Calculated properties

Within r2SCAN, VMoMn (I4mm, No. 107) is found to have a maximum local moment m$_{max}$ of 2.91 Bohr magnetons, a μ$_{0M}$ of 0.00 T and a magnitude of the spin polarization at the Fermi level of 0.0 %.

When SrCu2O2 (I41/amd) is measured, the band gap is 3.2 eV (p-type). Within HSE06, SrCu$_2$O$_2$ (I4$_1$/amd, No. 141) is found to have a computed smallest direct gap of 3.12 eV.

Li3Ni2AlO6 (C2/m) was studied in r2SCAN+U, where its crystal density equals 4.38 g/cc and its energy above the lowest-energy combination of other phases equals 3 meV per atom.

Within HSE06, K$_3$Bi$_2$Br$_9$ (P1, No. 1) is found to have a computed energy band gap of 4.01 eV.

Within r2SCAN+rVV10, HgBO$_2$ (C2/c, No. 15) is found to have a volume per atom of 14.7 Å³ per atom.

full-Heusler Ba$_2$HgSn was studied in HSE06, where its computed smallest direct gap equals 0.43 eV.

Within r2SCAN+U, Ni$_2$PtO$_4$ (Cmmm, No. 65) is found to have an energy advantage of parallel spin alignment over the best alternative arrangement of -84 meV per magnetic atom.

Within r2SCAN with spin-orbit coupling in second variation, Mg$_2$AlCr$_3$O$_8$ (R$\bar{3}$m, No. 166) is found to have an orbital magnetic moment of the most magnetic atom (r2SCAN) of -0.023 Bohr magnetons.

Lu$_4$N$_2$Se$_3$ (C2/m, No. 12) was studied in rev-vdW-DF2, where its volume per atom equals 21.3 Å³ per atom.

Mg$_2$MoO$_5$ (I4$_1$/amd, No. 141) (non-spin-polarized) was studied in r2SCAN+U, where its formation energy from the elements equals -2.42 eV atom⁻¹.

Cs$_2$AgAs$_2$O$_7$ (Cm, No. 8) was studied in r2SCAN, where its formation energy from the elements equals -1.40 eV atom⁻¹.

SrFe$_2$Sb$_2$ (I4/mmm, No. 139) was studied in r2SCAN, where its maximum local moment m$_{max}$ equals 3.01 Bohr magnetons, its μ$_{0M}$ equals 0.00 T, its magnitude of the spin polarization at the Fermi level equals 0.0 % and its energy advantage of parallel spin alignment over the best alternative arrangement equals -164 meV per magnetic atom.